Calculated properties

| formula | symmetry | system | method | remark | substitution energy [eV] |
|---|---|---|---|---|---|
| MgCu2SiSe4 | No. 31 | In-for-Si substitution, 1 out of 4 | rev-vdW-DF2 | doubtful: it includes the strain energy of another functional's geometry | 0.20 |
| fluorite-type PtAl2 | Fm-3m | Cu substituting for Al, 1 in 16 | MACE-MPA-0 (machine-learned potential) | - | 1.41 |
| Al8Si | No. 139 | Cd-for-Al substitution (next to 10 Al and 2 Si), 1 out of 64 | r2SCAN+SOC | doubtful: it includes the strain energy of another functional's geometry | 0.82 |
| TiMo4 | No. 166 | Ta-for-Ti substitution, 1 out of 7 | LDA | doubtful: it includes the strain energy of another functional's geometry | 0.21 |